Calculated properties

formula & symmetry & method & shear elastic modulus [GPa] & modulus of elasticity in tension [GPa] & observed \\
\hline
CuLi$_{4}$N$_{2}$Ni & P$\bar{3}$m1, #164 & r2SCAN & 45 & 115 & - \\
CrO$_{5}$P & P4/n, #85 & r2SCAN+U & 34 & 80 & - \\
Mn$_{3}$O$_{6}$W & Pc, #7 & r2SCAN+U & 60 & 158 & - \\
B$_{5}$BeCeFe$_{2}$ & Imm2, #44 & r2SCAN & 163.3 & 381 & - \\
dititanium trioxide & Fddd, #70 & r2SCAN+U & 89 & 224 & Ti2O3 (α-Al2O3 type, R-3c): shear modulus 93.92 GPa (300 K, Hill average of single-crystal constants, ultrasonic pulse) \\
PtTi$_{2}$W & Fm$\bar{3}$m, #225 & r2SCAN & 100 & 259 & - \\
Cu$_{2}$O$_{6}$ReW & R$\bar{3}$, #148 & r2SCAN+U & 82 & 220 & - \\
CoWN2 & Cmcm & r2SCAN & 99 & 255 & - \\